Calculated properties

ZnTe (F-43m) with P on 3.12% of the Te sites (5.6×10²⁰ cm⁻³), periodic array of neutral dopants, at the undoped r2SCAN+rVV10 lattice, no spin-orbit coupling / r2SCAN (remark: not checked against measurements) / conduction band energy at the L point with respect to the CBM in the pristine host 0.355 eV / change from undoped to doped in the band-edge-referenced energy of the L conduction valley 0.022 eV
GaSb (F-43m) with Sn on 1.56% of the Ga sites (2.7×10²⁰ cm⁻³), periodic array of neutral dopants, at the undoped r2SCAN+rVV10 lattice, no spin-orbit coupling / LAK on r²SCAN geometries (remark: not checked against measurements) / conduction band energy at the L point with respect to the CBM in the pristine host 0.129 eV / change from undoped to doped in the band-edge-referenced energy of the L conduction valley 0.014 eV / CBM-referenced energy of the pristine host's conduction valley at 0.81 of the Γ→X path 0.464 eV / change in E_valley − Ec on doping for the conduction valley at k = 0.81 ΓX -0.002 eV
GaSb (F-43m) with a substitutional cadmium concentration of 1.1×10²¹ cm⁻³ (6.25% of the gallium sublattice), periodic dopant array, charge state q = 0, cell fixed to the undoped r2SCAN+rVV10 lattice, no SOC / HSE06 on r²SCAN geometries (remark: not checked against measurements) / conduction band energy at the L point with respect to the CBM in the pristine host 0.178 eV / change from undoped to doped in the band-edge-referenced energy of the L conduction valley -0.011 eV / CBM-referenced energy of the pristine host's conduction valley at 0.81 of the Γ→X path 0.527 eV / change in E_valley − Ec on doping for the conduction valley at k = 0.81 ΓX -0.016 eV
AlSb (space group F-43m) doped with 2.7×10²⁰ cm⁻³ Si occupying 1.56% of the Al sublattice, periodic dopant array, charge state q = 0, cell fixed to the undoped r2SCAN+rVV10 lattice, no SOC / r2SCAN (remark: not checked against measurements) / conduction band energy at the L point with respect to the CBM in the pristine host 0.229 eV / CBM-referenced Gamma-valley energy of the dopant-free host 0.626 eV
SiGe (space group F-43m) doped with 7.3×10²⁰ cm⁻³ Se occupying 3.12% of the Ge sublattice, long-range-ordered alloy, regularly spaced neutral dopants, constrained to the pristine r2SCAN cell, no SO coupling / r2SCAN (remark: not checked against measurements; its carriers are neither clearly free nor bound) / conduction band energy at the L point with respect to the CBM in the pristine host 0.421 eV
SiGe (space group F-43m) doped with 7.3×10²⁰ cm⁻³ Cd occupying 3.12% of the Ge sublattice, long-range-ordered alloy, regularly spaced neutral dopants, constrained to the pristine r2SCAN cell, no SO coupling / r2SCAN (remark: not checked against measurements) / conduction band energy at the L point with respect to the CBM in the pristine host 0.421 eV / change from undoped to doped in the band-edge-referenced energy of the L conduction valley 0.012 eV
ZnTe (space group F-43m) doped with 5.6×10²⁰ cm⁻³ Cl occupying 3.12% of the Te sublattice, periodic dopant array, charge state q = 0, cell fixed to the undoped r2SCAN+rVV10 lattice, no SOC / TASK on r²SCAN geometries (remark: not checked against measurements) / conduction band energy at the L point with respect to the CBM in the pristine host 0.259 eV / change from undoped to doped in the band-edge-referenced energy of the L conduction valley 0.311 eV
SiGe (space group F-43m) doped with 3.7×10²⁰ cm⁻³ Pb occupying 1.56% of the Si sublattice, long-range-ordered alloy, regularly spaced neutral dopants, constrained to the pristine r2SCAN cell, no SO coupling / r2SCAN (remark: not checked against measurements) / conduction band energy at the L point with respect to the CBM in the pristine host 0.421 eV / change from undoped to doped in the band-edge-referenced energy of the L conduction valley -0.013 eV
AlSb (space group F-43m) doped with 5.4×10²⁰ cm⁻³ C occupying 3.12% of the Sb sublattice, periodic dopant array, charge state q = 0, cell fixed to the undoped r2SCAN+rVV10 lattice, no SOC / TASK on r²SCAN geometries (remark: not checked against measurements) / conduction band energy at the L point with respect to the CBM in the pristine host 0.373 eV / change from undoped to doped in the band-edge-referenced energy of the L conduction valley -0.039 eV / CBM-referenced Gamma-valley energy of the dopant-free host 0.956 eV / shift of the Γ-point conduction band valley relative to EC after doping -0.098 eV